| Compound | Space group | Case | Method | Remark | γ_surf [J/m^2] |
|---|---|---|---|---|---|
| (110) Nb₂VMo surface | Fm3̄m | 11.2 Å film | GAM | doubtful: it includes the strain energy of another functional's geometry | 2.82 |